Calculated properties

Sr2IrZn3Ge4 (P-4m2) was studied in r2SCAN, where its interband part of Im ε(ω) at a photon energy of 0.5 eV equals 77, its interband part of Im ε(ω) at a photon energy of 0.75 eV equals 37, its interband part of Im ε(ω) at a photon energy of 1 eV equals 37, its interband part of Im ε(ω) at a photon energy of 1.25 eV equals 21, its interband part of Im ε(ω) at a photon energy of 1.5 eV equals 14 and its interband part of Im ε(ω) at a photon energy of 2 eV equals 8.4.